Calculations on a film, in (001) orientation, of CdSn4Se5 (thickness ≈ 15 Å, indexed as {100} in the underlying cubic cell) with HSE yield a computed band gap of 0.00 eV. With HSE06+D3, we obtain for a two-dimensional structure of Lu2CAt2 in #164 (number of layers: 3) a computed band gap of 0.70 eV. With WC, we obtain for the (10-10) surface of Ta3W4Mo2 in #164 (t_film = 7.8 Å) a computed band gap of 0.00 eV. Calculations on CuHg2BS4 in #82 with HSE yield a computed band gap of 1.25 eV. With HSE, we obtain for Ag5RhCo6Al4 in #42 a computed band gap of 0.00 eV. Calculations on the (11-20) surface of CsRhSe2 in R3m (7.8 Å film) with HSE yield a computed band gap of 1.34 eV. Calculations on the (010) surface of Pd3Sb2 in #72 (t_film = 21.7 Å) with rMS-RPBEl yield a computed band gap of 0.00 eV. With HSE, we obtain for a (001) film of Sr5Sn2 (about 8 Å thick, with Al for the outermost Sn) a computed band gap of 0.00 eV. With r²SCAN+rVV10, we obtain for the (100) surface of Ir3Rh in #139 (t_film = 9.5 Å) a computed band gap of 0.00 eV. Calculations on a (100) film of Ru4Ni3 (about 8 Å thick ({221} on the underlying cubic axes)) with HISS yield a computed band gap of 0.00 eV. With GGA-PBEsol, we obtain for the (10-10) surface of Fe2Si in #189 (t_film = 16.7 Å) a computed band gap of 0.00 eV. With MS0, we obtain for a film, in (0001) orientation, of CrAl3 (thickness of about 9 Å, with substitution of the outermost Al by Ga) a computed band gap of 0.00 eV. With optB86b-vdW, we obtain for a film, in (001) orientation, of Na2TiO3 (thickness of about 8 Å, with substitution of the outermost Na by K) a computed band gap of 2.72 eV. With HSE, we obtain for RuCo2Al in #225 a computed band gap of 0.00 eV. With HSE, we obtain for the (101) surface of AgCu9 in #83 (t_film = 12.2 Å) a computed band gap of 0.00 eV. Calculations on the (100) surface of Sc2Cu2Zn in #127 (t_film = 10.5 Å) with GGA-PBEsol yield a computed band gap of 0.00 eV.